{"formula": "HfRhP", "sg": "#62", "xc": "r2SCAN", "d_NN(Rh–P) [angstrom]": 2.42, "d_NN(Hf–P) [angstrom]": 2.67}